First-principles data

cubic TaW$_{7}$ intermetallic [Im$\bar{3}$m], neutral V$_{\mathrm{W}}$, Wyckoff position 8c at (0.25, 0.25, 0.25), W-rich limit by r²SCAN -> defect formation enthalpy ΔH$_{f}$ 4.09 eV